Task: estimate the PBEsol on r2SCAN geometries result for solute Ga atoms in TaSi₂ (tantalum disilicide) in P6₂22 (chemical potentials bounded by the elemental phases or spontaneous vacancy formation, competing compounds not considered) (remark: not checked against measurements).
Answer: equilibrium activation energy of diffusion as an interstitial, from its most stable site (Ta-rich) 5.38 eV and equilibrium activation energy of diffusion as an interstitial, from its most stable site (Si-rich) 4.51 eV

Q: What does r2SCAN+rVV10//rev-vdW-DF2 give for Ni(tmeda)Cl₂(ads) + Al(CH₃)₃(ads) → Ni(tmeda)Cl(ads) + Al(CH₃)₃Cl(ads) on NiAl(100) with Al termination (tmeda: tetramethylethylenediamine) (remark: the same calculation in rev-vdW-DF2 missed its lab check; the barrier may be far too high, as the path may not begin at the reactant's lowest pose; only an estimate, as no saddle converged)?
A: The activation barrier from the separately adsorbed reactants is 0.38 eV.

Q: What does DFT-r2SCAN give for nickel on Al sites in the RuAl(110) / Si-terminated 3C-SiC(111) coincidence interface (solute coverage 1 atom per 1.64 nm², 13:20 coincidence cell, 16.1° rotation, SiC strained 0.8% and -1.3%) (remark: not checked against measurements; an idealized interface, with no sites tried inside the SiC)?
A: The segregation energy from a substitutional site in bulk RuAl (negative if bound) (most stable site) is -0.81 eV.

Task: estimate the LAK on r2SCAN geometries result for an O atom (bonded to 3 In and 1 Ga; 3.94 Å from the defect) at an O vacancy (charge +2; the missing O was bonded to 2 In and 1 Ga; nearest metals Ga at 2.1 Å, In at 2.2 Å, In at 2.4 Å, Ga at 2.9 Å and Ga at 3.4 Å) in amorphous In-Ga oxide (In:Ga = 1:2) (remark: such values missed their lab check; a learned potential made the glass; the sign means little, as η is near 1).
Answer: quadrupole coupling C_Q of ¹⁷O 1.46 MHz